Formula & Space group & Case & Method & Remark & Isotropic ⁶⁹Ga hyperfine coupling a [MHz] & Axial ⁶⁹Ga hyperfine coupling b (A∥ = a + 2b) [MHz] \\
\hline
wurtzite GaN & P63mc & Ca on Ga's site next to S on N's site, charge +1, spin 1/2, about Cs symmetry, nucleus: Ga with 4 N at 1.93 to 1.95 Å, 4.64 Å from the atom with the most spin, mean of 2 alike & HSE06 & the isotropic part lacks core polarization & -5.17 & 3.12 \\